DFT results

Formula, Case, Functional, Remark, O 1s core-level shift (CLS) from the mean O binding energy in the pristine film [eV]
amorphous InGaZnO4 (a-InGaZnO4), "O atom (neighbours Ga at 1.85 Å (which has 4 O), Ga at 1.86 Å (4 O), In at 2.13 Å (4 O); 2.95 Å from the defect) at an O vacancy (charge 0; the missing O was bonded to 3 In and 1 Ga; nearest metals In at 1.5 Å, In at 2.1 Å, Ga at 2.5 Å, In at 2.8 Å and Ga at 3.5 Å)", LAK ΔSCF on r²SCAN geometries, not checked against measurements; a learned potential made the glass, 0.37